First-principles data

PBEsol run on rhombohedral CaCdC2O6 in R-3 finished: orientationally averaged effective hole mass (harmonic average) = 1.960 m₀, ω_max(Γ) of the simulation cell = 1409 1/cm, energy relative to the composition-weighted average of CaCO3 and CdCO3 in their R-3c forms = -0.702 meV atom⁻¹
r2SCAN+rVV10+SOC run on monoclinic SnPtS2Se2 in C2/m, 2D form, 3 ML finished: orientationally averaged effective hole mass (harmonic average) = 0.334 m₀
PBEsol run on Sr2ZrSnO6 in I4/m (remark: doubtful) finished: orientationally averaged effective hole mass (harmonic average) = 2.369 m₀
r2SCAN run on orthorhombic SnSi2O6 in C222 finished: orientationally averaged effective hole mass (harmonic average) = 1.960 m₀
WC run on Zr2SnGeO8 in P2/m finished: orientationally averaged effective hole mass (harmonic average) = 1.796 m₀
vdW-DF-cx run on CdCl2 in R-3m, sheet, 2 layers (remark: doubtful) finished: orientationally averaged effective hole mass (harmonic average) = 1.155 m₀
PBEsol run on triclinic Au6CdZrSeS5 in P1 finished: orientationally averaged effective hole mass (harmonic average) = 1.548 m₀, energy relative to the composition-weighted average of Au6CdZrSe6 and Au6CdZrS6 in their R3 forms = 4.200 meV atom⁻¹
LDA run on Janus SnSSe, 2D form, 3 ML finished: orientationally averaged effective hole mass (harmonic average) = 0.386 m₀
LDA run on H8AsPF2 in Cm (remark: doubtful) finished: orientationally averaged effective hole mass (harmonic average) = 4.275 m₀
PBE run on orthorhombic BaSrZr2O6 in Amm2 (remark: doubtful) finished: orientationally averaged effective hole mass (harmonic average) = 1.331 m₀
TPSS run on trigonal B6N3AsP2 in P31m (remark: doubtful: the gap is so narrow that the bands may be inverted) finished: orientationally averaged effective hole mass (harmonic average) = 0.335 m₀
PBE run on monoclinic Ca2Be4As3P in Cm finished: orientationally averaged effective hole mass (harmonic average) = 0.233 m₀, Voigt–Reuss–Hill shear modulus = 49.96 GPa, polycrystalline Young's modulus (Hill) = 122.1 GPa, ω_max(Γ) of the simulation cell = 505.2 1/cm, energy relative to the composition-weighted average of CaBe2P2 and CaBe2As2 in their P-3m1 forms = 3.736 meV atom⁻¹, polycrystalline Poisson's ratio ν (Hill average) = 0.222
rev-vdW-DF2 run on MoSeTe in C2/m finished: orientationally averaged effective hole mass (harmonic average) = 1.554 m₀
PBE run on rhombohedral Cu3AgO2 in R-3m finished: orientationally averaged effective hole mass (harmonic average) = 0.588 m₀, Voigt–Reuss–Hill shear modulus = 9.44 GPa, polycrystalline Young's modulus (Hill) = 27.14 GPa, ω_max(Γ) of the simulation cell = 604.7 1/cm, aggregate shear-wave velocity V_S = 1.234 km s⁻¹, Debye temperature Θ_D from the average sound velocity = 170.4 K
PBEsol+D3(BJ) run on smithsonite (ZnCO3) finished: orientationally averaged effective hole mass (harmonic average) = 1.642 m₀
PBEsol run on NaBiSSe in Pmn21 (remark: doubtful) finished: orientationally averaged effective hole mass (harmonic average) = 1.659 m₀